Calculated properties

LaMg3NiIn (space group Cmcm)
functional: r2SCAN meta-GGA
spin polarisation of the current, negative for the minority spin: 0.0 %
lowest plasma frequency of any direction: 3.11 eV
highest plasma frequency of any direction: 5.08 eV
resistivity times mean free path: 15.4 10⁻¹⁶ Ω m²
resistivity times mean free path, along the best axis: 9.8 10⁻¹⁶ Ω m²
resistivity times mean free path, along the worst axis: 23.3 10⁻¹⁶ Ω m²

orthorhombic In₂AgNiMgLa (space group Cmcm, #63)
functional: r2SCAN meta-GGA
spin polarisation of the current, negative for the minority spin: 0.0 %
lowest plasma frequency of any direction: 2.85 eV
highest plasma frequency of any direction: 4.23 eV
resistivity times mean free path: 17.0 10⁻¹⁶ Ω m²
resistivity times mean free path, along the best axis: 12.6 10⁻¹⁶ Ω m²
resistivity times mean free path, along the worst axis: 23.8 10⁻¹⁶ Ω m²

orthorhombic Ru₃Hf₂LuSi₃ (space group Ima2, #46)
functional: r2SCAN+rVV10
spin polarisation of the current, negative for the minority spin: 0.0 %
root-mean-square Fermi velocity: 3.67 10⁵ m/s
lowest plasma frequency of any direction: 1.24 eV
resistivity times mean free path: 26.4 10⁻¹⁶ Ω m²
resistivity times mean free path, along the best axis: 11.1 10⁻¹⁶ Ω m²
resistivity times mean free path, along the worst axis: 96.7 10⁻¹⁶ Ω m²

tetragonal WTaTe (space group P4/nmm, #129)
functional: r2SCAN meta-GGA
spin polarisation of the current, negative for the minority spin: 0.0 %
lowest plasma frequency of any direction: 1.49 eV
highest plasma frequency of any direction: 4.41 eV
resistivity times mean free path: 18.1 10⁻¹⁶ Ω m²
resistivity times mean free path, along the best axis: 13.0 10⁻¹⁶ Ω m²
resistivity times mean free path, along the worst axis: 85.1 10⁻¹⁶ Ω m²

KBaPd4Bi4 (space group P4mm)
functional: r2SCAN meta-GGA
spin polarisation of the current, negative for the minority spin: 0.0 %
lowest plasma frequency of any direction: 1.84 eV
highest plasma frequency of any direction: 4.05 eV
resistivity times mean free path: 22.3 10⁻¹⁶ Ω m²
resistivity times mean free path, along the best axis: 16.6 10⁻¹⁶ Ω m²
resistivity times mean free path, along the worst axis: 71.4 10⁻¹⁶ Ω m²

cubic ReNaO₃ (space group Pm3̄m, #221)
functional: r2SCAN meta-GGA
spin polarisation of the current, negative for the minority spin: 0.0 %
lowest plasma frequency of any direction: 5.47 eV
highest plasma frequency of any direction: 5.47 eV
resistivity times mean free path: 10.5 10⁻¹⁶ Ω m²
resistivity times mean free path, along the best axis: 10.5 10⁻¹⁶ Ω m²
resistivity times mean free path, along the worst axis: 10.5 10⁻¹⁶ Ω m²

orthorhombic AlPdY
functional: r2SCAN meta-GGA
spin polarisation of the current, negative for the minority spin: 0.0 %
lowest plasma frequency of any direction: 2.77 eV
highest plasma frequency of any direction: 3.93 eV
resistivity times mean free path: 19.8 10⁻¹⁶ Ω m²
resistivity times mean free path, along the best axis: 16.7 10⁻¹⁶ Ω m²
resistivity times mean free path, along the worst axis: 26.2 10⁻¹⁶ Ω m²

monoclinic Re₂Y₂C₃ (space group C2/m, #12)
functional: r2SCAN meta-GGA
spin polarisation of the current, negative for the minority spin: 0.0 %
lowest plasma frequency of any direction: 2.51 eV
highest plasma frequency of any direction: 4.04 eV
resistivity times mean free path: 20.3 10⁻¹⁶ Ω m²
resistivity times mean free path, along the best axis: 15.6 10⁻¹⁶ Ω m²
resistivity times mean free path, along the worst axis: 32.8 10⁻¹⁶ Ω m²

orthorhombic PtNiFeGe (space group Pmmm, #47)
functional: r2SCAN meta-GGA
spin polarisation of the current, negative for the minority spin: 0.0 %
lowest plasma frequency of any direction: 1.47 eV
highest plasma frequency of any direction: 2.45 eV
resistivity times mean free path: 29.4 10⁻¹⁶ Ω m²
resistivity times mean free path, along the best axis: 23.8 10⁻¹⁶ Ω m²
resistivity times mean free path, along the worst axis: 54.2 10⁻¹⁶ Ω m²

Tl2MgCl2 (space group P-3m1)
functional: r2SCAN+rVV10
spin polarisation of the current, negative for the minority spin: 0.0 %
root-mean-square Fermi velocity: 8.69 10⁵ m/s
lowest plasma frequency of any direction: 0.25 eV
resistivity times mean free path: 18.5 10⁻¹⁶ Ω m²
resistivity times mean free path, along the best axis: 12.4 10⁻¹⁶ Ω m²
highest plasma frequency of any direction: 6.20 eV

orthorhombic NiSrGe₂ (space group Cmcm, #63)
functional: r2SCAN+rVV10
spin polarisation of the current, negative for the minority spin: 0.0 %
root-mean-square Fermi velocity: 5.46 10⁵ m/s
lowest plasma frequency of any direction: 3.23 eV
resistivity times mean free path: 13.9 10⁻¹⁶ Ω m²
resistivity times mean free path, along the best axis: 9.8 10⁻¹⁶ Ω m²
resistivity times mean free path, along the worst axis: 24.7 10⁻¹⁶ Ω m²

tetragonal Sn₂Pd₂Mg (space group P4̄m2, #115)
functional: r2SCAN meta-GGA
spin polarisation of the current, negative for the minority spin: 0.0 %

orthorhombic Th₂BaSe₆ (space group Immm, #71)
functional: r2SCAN+rVV10
spin polarisation of the current, negative for the minority spin: 0.0 %

tetragonal Bi₄Pb₂Rh₆Cs₃ (space group I4/mmm, #139)
functional: r2SCAN meta-GGA
spin polarisation of the current, negative for the minority spin: 0.0 %
lowest plasma frequency of any direction: 0.99 eV
highest plasma frequency of any direction: 3.32 eV
resistivity times mean free path: 36.0 10⁻¹⁶ Ω m²
resistivity times mean free path, along the best axis: 25.2 10⁻¹⁶ Ω m²
resistivity times mean free path, along the worst axis: 241.5 10⁻¹⁶ Ω m²

hexagonal cobalt monosilicide (CoSi) (space group P6̄2m, #189)
functional: r2SCAN meta-GGA
spin polarisation of the current, negative for the minority spin: 0.0 %

tetragonal CuCaO₂ (space group P4/mmm, #123)
functional: r2SCAN meta-GGA
spin polarisation of the current, negative for the minority spin: 0.0 %
lowest plasma frequency of any direction: 0.59 eV
highest plasma frequency of any direction: 5.28 eV
resistivity times mean free path: 18.6 10⁻¹⁶ Ω m²
resistivity times mean free path, along the best axis: 12.5 10⁻¹⁶ Ω m²
resistivity times mean free path, along the worst axis: 910.2 10⁻¹⁶ Ω m²

cubic Nb₂LaSrO₆ (space group Fm3̄m, #225)
functional: r2SCAN meta-GGA
spin polarisation of the current, negative for the minority spin: 0.0 %
lowest plasma frequency of any direction: 4.03 eV
highest plasma frequency of any direction: 4.03 eV
resistivity times mean free path: 17.7 10⁻¹⁶ Ω m²
resistivity times mean free path, along the best axis: 17.7 10⁻¹⁶ Ω m²
resistivity times mean free path, along the worst axis: 17.7 10⁻¹⁶ Ω m²

hexagonal Ni₂SrGe (space group P6₃/mmc, #194)
functional: r2SCAN+rVV10
spin polarisation of the current, negative for the minority spin: 0.0 %
root-mean-square Fermi velocity: 6.05 10⁵ m/s
lowest plasma frequency of any direction: 1.43 eV
resistivity times mean free path: 11.6 10⁻¹⁶ Ω m²
resistivity times mean free path, along the best axis: 8.0 10⁻¹⁶ Ω m²
resistivity times mean free path, along the worst axis: 107.5 10⁻¹⁶ Ω m²

GaMo₂C MAX phase
functional: r2SCAN meta-GGA
spin polarisation of the current, negative for the minority spin: 0.0 %
lowest plasma frequency of any direction: 3.82 eV
highest plasma frequency of any direction: 5.85 eV
resistivity times mean free path: 9.3 10⁻¹⁶ Ω m²
resistivity times mean free path, along the best axis: 7.7 10⁻¹⁶ Ω m²
resistivity times mean free path, along the worst axis: 16.2 10⁻¹⁶ Ω m²

hexagonal nickel(II) telluride
functional: r2SCAN+rVV10
spin polarisation of the current, negative for the minority spin: 0.0 %
root-mean-square Fermi velocity: 5.26 10⁵ m/s
lowest plasma frequency of any direction: 5.16 eV
resistivity times mean free path: 9.4 10⁻¹⁶ Ω m²
resistivity times mean free path, along the best axis: 7.3 10⁻¹⁶ Ω m²
resistivity times mean free path, along the worst axis: 10.9 10⁻¹⁶ Ω m²

tetragonal Pd₂Th₂S (space group I4/mmm, #139)
functional: r2SCAN+rVV10
spin polarisation of the current, negative for the minority spin: 0.0 %
root-mean-square Fermi velocity: 5.44 10⁵ m/s
lowest plasma frequency of any direction: 0.90 eV
resistivity times mean free path: 23.3 10⁻¹⁶ Ω m²
resistivity times mean free path, along the best axis: 16.1 10⁻¹⁶ Ω m²
resistivity times mean free path, along the worst axis: 216.5 10⁻¹⁶ Ω m²

hexagonal CdPtTh (space group P6̄2m, #189)
functional: r2SCAN meta-GGA
spin polarisation of the current, negative for the minority spin: 0.0 %
lowest plasma frequency of any direction: 3.63 eV
highest plasma frequency of any direction: 4.48 eV
resistivity times mean free path: 15.1 10⁻¹⁶ Ω m²
resistivity times mean free path, along the best axis: 11.7 10⁻¹⁶ Ω m²
resistivity times mean free path, along the worst axis: 17.6 10⁻¹⁶ Ω m²

orthorhombic AuPt₂La₄ (space group Fdd2, #43)
functional: r2SCAN meta-GGA
spin polarisation of the current, negative for the minority spin: 0.0 %
lowest plasma frequency of any direction: 1.44 eV
highest plasma frequency of any direction: 1.87 eV
resistivity times mean free path: 31.0 10⁻¹⁶ Ω m²
resistivity times mean free path, along the best axis: 24.9 10⁻¹⁶ Ω m²
resistivity times mean free path, along the worst axis: 38.5 10⁻¹⁶ Ω m²

hexagonal MoTiB₄ (space group P6/mmm, #191)
functional: r2SCAN meta-GGA
spin polarisation of the current, negative for the minority spin: 0.0 %
lowest plasma frequency of any direction: 5.63 eV
highest plasma frequency of any direction: 6.75 eV
resistivity times mean free path: 7.7 10⁻¹⁶ Ω m²
resistivity times mean free path, along the best axis: 7.0 10⁻¹⁶ Ω m²
resistivity times mean free path, along the worst axis: 9.5 10⁻¹⁶ Ω m²

triclinic Ni₁₁P₄ (space group P1, #1)
functional: r2SCAN meta-GGA
spin polarisation of the current, negative for the minority spin: 0.0 %
lowest plasma frequency of any direction: 1.88 eV
highest plasma frequency of any direction: 3.52 eV
resistivity times mean free path: 17.0 10⁻¹⁶ Ω m²
resistivity times mean free path, along the best axis: 9.9 10⁻¹⁶ Ω m²
resistivity times mean free path, along the worst axis: 31.4 10⁻¹⁶ Ω m²

monoclinic RuSc₂Si₂ (space group C2/m, #12)
functional: r2SCAN+rVV10
spin polarisation of the current, negative for the minority spin: 0.0 %
root-mean-square Fermi velocity: 2.17 10⁵ m/s
lowest plasma frequency of any direction: 1.64 eV
resistivity times mean free path: 29.2 10⁻¹⁶ Ω m²
resistivity times mean free path, along the best axis: 20.8 10⁻¹⁶ Ω m²
resistivity times mean free path, along the worst axis: 44.5 10⁻¹⁶ Ω m²

cubic RhRuMn₂ (space group Fm3̄m, #225)
functional: r2SCAN meta-GGA
spin polarisation of the current, negative for the minority spin: 0.0 %
lowest plasma frequency of any direction: 3.77 eV
highest plasma frequency of any direction: 3.77 eV
resistivity times mean free path: 12.9 10⁻¹⁶ Ω m²
resistivity times mean free path, along the best axis: 12.9 10⁻¹⁶ Ω m²
resistivity times mean free path, along the worst axis: 12.9 10⁻¹⁶ Ω m²

Li7Pb5 (space group P4/mmm)
functional: r2SCAN meta-GGA
spin polarisation of the current, negative for the minority spin: 0.0 %
lowest plasma frequency of any direction: 3.53 eV
highest plasma frequency of any direction: 8.16 eV
resistivity times mean free path: 12.6 10⁻¹⁶ Ω m²
resistivity times mean free path, along the best axis: 9.7 10⁻¹⁶ Ω m²
resistivity times mean free path, along the worst axis: 30.9 10⁻¹⁶ Ω m²

hexagonal GeNb₃Se₃ (space group P6₃/m, #176)
functional: GGA-PBEsol
spin polarisation of the current, negative for the minority spin: 0.0 %
ratio of the highest to the lowest plasma frequency: 1.74

cubic GaHgCa₂ (space group Fm3̄m, #225)
functional: r2SCAN meta-GGA
spin polarisation of the current, negative for the minority spin: 0.0 %

HfH (space group R3m)
functional: r2SCAN meta-GGA
spin polarisation of the current, negative for the minority spin: 0.0 %
lowest plasma frequency of any direction: 1.17 eV
highest plasma frequency of any direction: 3.72 eV
resistivity times mean free path: 21.6 10⁻¹⁶ Ω m²
resistivity times mean free path, along the best axis: 15.3 10⁻¹⁶ Ω m²
resistivity times mean free path, along the worst axis: 128.1 10⁻¹⁶ Ω m²

HfNiSi (space group Pnma)
functional: r2SCAN meta-GGA
spin polarisation of the current, negative for the minority spin: 0.0 %
lowest plasma frequency of any direction: 1.02 eV
highest plasma frequency of any direction: 1.22 eV
resistivity times mean free path: 116.3 10⁻¹⁶ Ω m²
resistivity times mean free path, along the best axis: 96.0 10⁻¹⁶ Ω m²
resistivity times mean free path, along the worst axis: 140.3 10⁻¹⁶ Ω m²